DFT results

Within MACE-MPA-0 (machine-learned potential), YBiSe2 (P4/mmm) is found to have an energy of mixing from BiSe and YSe in the Fm-3m structure of 103.9 meV/atom.